Simulation summary

LDA gives Pb2SnGe [P-4m2] (-3% uniaxial strain along [110]) a density of states within about 0.2 eV of the Fermi level of 0.138 states/eV per atom, an energy relative to the unstrained cell of 3.506 meV/atom and a uniaxial stress, positive in tension of -1.135 GPa.
PBE gives orthorhombic TaW2 [Fmmm] (+0.75% [010] uniaxial strain) a density of states within about 0.2 eV of the Fermi level of 0.462 states/eV per atom, a mean Fermi velocity of 7.458 10⁵ m/s, an energy relative to the unstrained cell of 0.688 meV/atom and a uniaxial stress, positive in tension of 1.871 GPa.